Calculated properties

the gas-phase dissociative electron attachment e⁻ + OF2 → OF⁻ + F | r²SCAN-D4//ωB97X-D3(BJ) (remark: not checked against measurements) | thermochemical reaction threshold ΔE(0 K) -0.32 eV
gas-phase dissociative electron attachment e⁻ + Co(CO)2(NO)(NCMe) → Co(CO)2(NCMe) + NO⁻, NCMe: acetonitrile | ωB97M-V//ωB97X-D3(BJ) (remark: not checked against measurements; spin-contaminated) | thermochemical reaction threshold ΔE(0 K) 1.57 eV
the gas-phase dissociative electron attachment e⁻ + Y(EtCp)2 → Y(EtCp) + EtCp⁻ | r²SCAN-D4//ωB97X-D3(BJ) (remark: not checked against measurements; a ground state's spin is unsure) | thermochemical reaction threshold ΔE(0 K) 2.78 eV
gas-phase dissociative electron attachment e⁻ + nPrNH2 → CH3CH2CH2NH + H⁻, parent molecule: propylamine | B2GP-PLYP-D3(BJ)//ωB97X-D3(BJ) (remark: not checked against measurements) | thermochemical reaction threshold ΔE(0 K) 3.60 eV
gas-phase DEA pathway from IrCl2(OH) to the fragment anion OH⁻ and its neutral counterpart IrCl2 | B2GP-PLYP-D3(BJ)//ωB97X-D3(BJ) (remark: not checked against measurements; a ground state's spin is unsure) | thermochemical reaction threshold ΔE(0 K) 0.95 eV
the gas-phase dissociative electron attachment e⁻ + TiF(NH3) → Ti(NH3) + F⁻ | CCSD(T)//ωB97X-D3(BJ) (remark: not checked against measurements; a ground state's spin is unsure) | thermochemical reaction threshold ΔE(0 K) 2.67 eV
gas-phase dissociative electron attachment e⁻ + MoO2Cl(OiPr) → MoO2(OiPr) + Cl⁻ | r²SCAN-D4//ωB97X-D3(BJ) (remark: not checked against measurements) | thermochemical reaction threshold ΔE(0 K) 0.89 eV
gas-phase dissociative ionization e⁻ + Rh(cod) → Rh⁺ + cod + 2 e⁻, cod: 1,5-cyclooctadiene | B2GP-PLYP-D3(BJ)//ωB97X-D3(BJ) (remark: not checked against measurements; an atom's spin-orbit lowering may be too small) | thermochemical reaction threshold ΔE(0 K) 10.52 eV
dissociative electron attachment to gas-phase CHF2Br yielding CF2Br⁻ + H | CCSD(T)//ωB97X-D3(BJ) (remark: not checked against measurements) | thermochemical reaction threshold ΔE(0 K) 1.99 eV
gas-phase EI fragmentation of In(allyl) giving [allyl]⁺ + In + 2e⁻ | PBE0-D3(BJ)//ωB97X-D3(BJ) (remark: not checked against measurements; a structure keeps a stray imaginary mode) | thermochemical reaction threshold ΔE(0 K) 10.03 eV
gas-phase ion-pair formation e⁻ + Zr(NH2)2(NMe2) → Zr(NH2)(NMe2)⁺ + NH2⁻ + e⁻ | ωB97M-V//ωB97X-D3(BJ) (remark: not checked against measurements) | thermochemical reaction threshold ΔE(0 K) 9.48 eV
gas-phase dissociative ionization e⁻ + SnMe2I → SnMeI⁺ + CH3 + 2 e⁻ | r²SCAN-D4//ωB97X-D3(BJ) (remark: not checked against measurements) | thermochemical reaction threshold ΔE(0 K) 9.43 eV